We ran RPBE on the hcp Ru(0001) / AlNi-terminated Cmmm Ni5Al3(001) junction (listed from the bottom up, matched at 15:4 surface cells, strained by up to 2.7%, each crystal's close-packed rows turned from the last one's by 14°) (remark: the same calculation in r2SCAN missed its lab check; an idealized interface) and found that its W$_{a}$ for Ni$_{5}$Al$_{3}$ over Ru is 3.40 J/m2.
When the C40 VSi2(0001) / 7 atomic planes of Ta-terminated rock-salt TaN(111) / C40 VSi2(0001) junction (listed from the bottom up, matched at 3:7:3 surface cells, strained by up to 3.1%, each crystal's close-packed rows turned from the last one's by 18° then 18°) is calculated with RPBE (remark: the same calculation in r2SCAN missed its lab check; an idealized interface), the W$_{ad}$ of the TaN on the lower VSi$_{2}$ is 4.17 J/m2.